Task: estimate the r2SCAN+rVV10 result for a surface Ru atom (bonded to 9 Ru, and to N of the adsorbate; 0.9 Å below the adsorbate-free surface's top heavy atom) beside intact adsorbed NO on 0.25 ML O(hcp)/Ru(0001)-(2×2) (adsorbed at an areal density of 0.99/nm²).
Answer: smallest bond length d(Ru–Ru) 2.72 angstrom, length of the longest ruthenium–ruthenium bond 2.79 angstrom and Ru–N(ads) bond length 1.75 angstrom